Formula; System; Method; Remark; Result
amorphous In-Ga-Zn oxide (In:Ga:Zn = 5:1:3); "Zn atom (bonded to 4 O; 3.65 Å from the defect) at an O vacancy (charge +2; the missing O was bonded to 2 In and 1 Ga; nearest metals In at 1.4 Å, In at 2.5 Å, Zn at 2.9 Å, Ga at 3.0 Å and Zn at 3.3 Å)"; DFT-r2SCAN; "such values missed their lab check; a learned potential made the glass; includes a lasting rearrangement of the glass"; "⁶⁷Zn quadrupole coupling C_Q (eQV_zz/h) 23.9 MHz; η_Q 0.38"
amorphous InGaZnO_x (In/Ga/Zn molar ratio 2/3/1); "Zn atom (bonded to 4 O; 3.96 Å from the defect) at an O vacancy (charge 0; the missing O was bonded to 3 In and 1 Ga; nearest metals In at 1.7 Å, In at 2.3 Å, Ga at 2.5 Å, Ga at 2.8 Å and In at 2.8 Å)"; HSE06 on r2SCAN geometries; "such values missed their lab check; a learned potential made the glass"; ⁶⁷Zn quadrupole coupling C_Q (eQV_zz/h) 22.3 MHz
amorphous InGaZnO_x (In/Ga/Zn molar ratio 3/2/1); "Zn atom (bonded to 5 O; 3.13 Å from the defect) at interstitial H (charge -1; as H on metal; nearest metals In at 1.8 Å, Zn at 2.1 Å, Ga at 2.7 Å, Zn at 3.1 Å and Ga at 3.5 Å)"; HSE06 on r2SCAN geometries; "such values missed their lab check; a learned potential made the glass; usually not the lowest form at this charge"; ⁶⁷Zn quadrupole coupling C_Q (eQV_zz/h) 16.9 MHz
amorphous Ga-Zn oxide (Ga:Zn = 1:1); "Zn atom (bonded to 4 O; 3.67 Å from the defect) at an O vacancy with one H 2.2 Å away (charge -1; as H on metal; the missing O was bonded to 1 Ga and 3 Zn; the metals nearest to the vacant site are Ga at 1.5 Å, Zn at 1.7 Å, Zn at 1.8 Å, Zn at 2.0 Å and Ga at 3.3 Å)"; HSE06 on r2SCAN geometries; "such values missed their lab check; a learned potential made the glass; metals trap two of the electrons; the sign means little, as η is near 1"; ⁶⁷Zn quadrupole coupling C_Q (eQV_zz/h) -21.3 MHz
amorphous oxide of Ga and Zn in the atomic ratio 2:1; Zn atom (bonded to 4 O at 1.88 to 2.14 Å), quenched structure 4, no defects; DFT-r2SCAN; "such values missed their lab check; a learned potential made the glass"; "⁶⁷Zn quadrupole coupling C_Q (eQV_zz/h) 29.8 MHz; η_Q 0.85"
amorphous oxide of In and Zn in the atomic ratio 1:2; "Zn atom (bonded to 4 O; to 5 O without the defect; 3.58 Å from the defect) at an O vacancy holding two H (charge 0; as two H on metals; the missing O was bonded to 2 In and 1 Zn; nearest metals Zn at 1.8 Å, In at 1.9 Å, In at 2.4 Å, In at 3.1 Å and Zn at 3.6 Å)"; HSE06 on r2SCAN geometries; "such values missed their lab check; a learned potential made the glass"; ⁶⁷Zn quadrupole coupling C_Q (eQV_zz/h) -18.2 MHz
low-density amorphous structure of InGaZnO4 at 5.24 grams per cubic centimetre; "Zn atom (neighbours O at 1.94, 1.95, 2.08 and 2.08 Å; nearest metal Zn at 3.09 Å; 2.57 Å from the defect) at interstitial H (charge +1; as a hydroxyl; nearest metals Zn at 2.5 Å, Zn at 2.6 Å, Ga at 3.3 Å, Zn at 3.4 Å and In at 3.4 Å)"; HSE06 on r2SCAN geometries; "such values missed their lab check; a learned potential made the glass; includes a lasting rearrangement of the glass"; "⁶⁷Zn quadrupole coupling C_Q (eQV_zz/h) 24.4 MHz; η_Q 0.43"
amorphous In-Zn oxide (In:Zn = 2:1); "Zn atom (bonded to 4 O; 3.91 Å from the defect) at an O vacancy holding one H (charge +1; as H on metal; the missing O was bonded to 3 In; nearest metals In at 2.0 Å, In at 2.3 Å, In at 3.4 Å, In at 3.6 Å and In at 3.8 Å)"; DFT-r2SCAN; "such values missed their lab check; a learned potential made the glass"; "⁶⁷Zn quadrupole coupling C_Q (eQV_zz/h) 23.1 MHz; η_Q 0.32"
amorphous oxide of In and Zn in the atomic ratio 1:1; Zn atom (bonded to 4 O at 1.92 to 2.10 Å), quenched structure 5, no defects; HSE06 on r2SCAN geometries; "such values missed their lab check; a learned potential made the glass"; ⁶⁷Zn quadrupole coupling C_Q (eQV_zz/h) 19.2 MHz
amorphous oxide of Ga and Zn in the atomic ratio 5:1; "Zn atom (bonded to 3 O; to 4 O without the defect; 2.64 Å from the defect) at an O vacancy holding one H (charge +1; as H on metal; the missing O was bonded to 2 Ga and 1 Zn; nearest metals Ga at 2.0 Å, Ga at 2.0 Å, Zn at 2.6 Å, Ga at 3.1 Å and Ga at 3.3 Å)"; LAK on r2SCAN geometries; "such values missed their lab check; a learned potential made the glass"; ⁶⁷Zn quadrupole coupling C_Q (eQV_zz/h) 43.4 MHz
amorphous oxide of In and Zn in the atomic ratio 1:3; Zn atom (bonded to 4 O at 1.98 to 2.05 Å) (the lower in coupling of 2 such), quenched structure 7, no defects; DFT-r2SCAN; "such values missed their lab check; a learned potential made the glass"; "⁶⁷Zn quadrupole coupling C_Q (eQV_zz/h) 21.5 MHz; η_Q 0.53"
amorphous In-Ga-Zn oxide (In:Ga:Zn = 1:1:4); Zn atom (bonded to 4 O at 1.90 to 2.09 Å), defect-free, quenched sample 5; HSE06 on r2SCAN geometries; "such values missed their lab check; a learned potential made the glass"; ⁶⁷Zn quadrupole coupling C_Q (eQV_zz/h) 42.2 MHz
amorphous InGaZnO_x (In/Ga/Zn molar ratio 5/1/6); Zn atom (bonded to 4 O at 1.90 to 2.00 Å), quenched structure 6, no defects; DFT-r2SCAN; "such values missed their lab check; a learned potential made the glass"; "⁶⁷Zn quadrupole coupling C_Q (eQV_zz/h) -12.9 MHz; η_Q 0.78"
amorphous In-Zn oxide (In:Zn = 5:1); "Zn atom (bonded to 5 O; 2.56 Å from the defect) at interstitial H (charge -1; as a hydroxyl; nearest metals Zn at 2.3 Å, Zn at 2.6 Å, In at 2.7 Å, In at 2.7 Å and In at 3.0 Å)"; DFT-r2SCAN; "such values missed their lab check; a learned potential made the glass; it may ionize in a larger cell; metals trap two of the electrons, and in HSE06 such forms are almost never as stable as charge +1; includes a lasting rearrangement of the glass"; "⁶⁷Zn quadrupole coupling C_Q (eQV_zz/h) 24.6 MHz; η_Q 0.11"
amorphous oxide of Ga and Zn in the atomic ratio 1:5; "Zn atom (with a share of the trapped electrons; neighbours O at 1.92, 1.99 and 2.26 Å; nearest metal Zn at 2.49 Å; 3.47 Å from the defect) at interstitial H (charge -1; as a hydroxyl; nearest metals Zn at 2.4 Å, Zn at 2.4 Å, Zn at 2.5 Å, Ga at 2.6 Å and Zn at 2.8 Å)"; DFT-r2SCAN; "such values missed their lab check; a learned potential made the glass; metals trap two of the electrons, and in HSE06 such forms are almost never as stable as charge +1"; "⁶⁷Zn quadrupole coupling C_Q (eQV_zz/h) 31.6 MHz; η_Q 0.31"
amorphous InGaZnO_x (In/Ga/Zn molar ratio 2/1/3); "Zn atom (bonded to 4 O; 3.38 Å from the defect) at interstitial H (charge -1; as a hydroxyl; nearest metals Ga at 2.3 Å, Zn at 2.6 Å, Ga at 2.6 Å, In at 2.8 Å and In at 2.8 Å)"; DFT-r2SCAN; "such values missed their lab check; a learned potential made the glass; metals trap two of the electrons, and in HSE06 such forms are almost never as stable as charge +1; includes a lasting rearrangement of the glass"; "⁶⁷Zn quadrupole coupling C_Q (eQV_zz/h) 19.8 MHz; η_Q 0.59"
amorphous InGaZnO_x (In/Ga/Zn molar ratio 3/1/1); Zn atom (bonded to 4 O at 1.91 to 2.06 Å), quenched structure 7, no defects; DFT-r2SCAN; "such values missed their lab check; a learned potential made the glass"; "⁶⁷Zn quadrupole coupling C_Q (eQV_zz/h) -19.5 MHz; η_Q 0.54"
amorphous oxide of Ga and Zn in the atomic ratio 1:2; "Zn atom (bonded to 3 O and 1 H; to 4 O without the defect; 1.68 Å from the defect) at interstitial H (charge -1; as H on metal; nearest metals Ga at 1.7 Å, Zn at 1.7 Å, Ga at 2.6 Å, Zn at 2.9 Å and Zn at 3.3 Å)"; DFT-r2SCAN; "such values missed their lab check; a learned potential made the glass; usually not the lowest form at this charge"; "⁶⁷Zn quadrupole coupling C_Q (eQV_zz/h) -18.8 MHz; η_Q 0.32"
amorphous oxide of In and Zn in the atomic ratio 1:5; Zn atom (bonded to 4 O at 1.88 to 2.11 Å), quenched structure 3, no defects; DFT-r2SCAN; "such values missed their lab check; a learned potential made the glass"; "⁶⁷Zn quadrupole coupling C_Q (eQV_zz/h) -25.7 MHz; η_Q 0.34"
amorphous InGaZnO_x (In/Ga/Zn molar ratio 2/1/2); "Zn atom (bonded to 5 O; to 4 O without the defect; 3.91 Å from the defect) at interstitial H (charge -1; as H on metal; nearest metals Ga at 1.7 Å, In at 1.8 Å, Zn at 3.0 Å, In at 3.0 Å and Zn at 3.1 Å)"; LAK on r2SCAN geometries; "such values missed their lab check; a learned potential made the glass; usually not the lowest form at this charge; includes a lasting rearrangement of the glass"; ⁶⁷Zn quadrupole coupling C_Q (eQV_zz/h) -27.2 MHz
amorphous InGaZnO_x (In/Ga/Zn molar ratio 1/3/6); "Zn atom (bonded to 4 O; 3.73 Å from the defect) at an O vacancy holding one H (charge -1; as H on metal; the missing O was bonded to 1 Ga and 3 Zn; nearest metals Zn at 1.5 Å, Ga at 1.7 Å, Zn at 2.0 Å, Zn at 2.3 Å and Ga at 3.4 Å)"; LAK on r2SCAN geometries; "such values missed their lab check; a learned potential made the glass; metals trap two of the electrons, and in HSE06 such forms are almost never as stable as charge +1"; ⁶⁷Zn quadrupole coupling C_Q (eQV_zz/h) 26.1 MHz
amorphous In-Ga-Zn oxide (In:Ga:Zn = 1:2:1); "Zn atom (bonded to 5 O; 3.54 Å from the defect) at an O vacancy holding one H (charge +1; as H on metal; the missing O was bonded to 1 In and 2 Ga; nearest metals Ga at 1.7 Å, In at 2.7 Å, Ga at 2.9 Å, Ga at 3.0 Å and Zn at 3.1 Å)"; HSE06 on r2SCAN geometries; "such values missed their lab check; a learned potential made the glass"; ⁶⁷Zn quadrupole coupling C_Q (eQV_zz/h) 16.1 MHz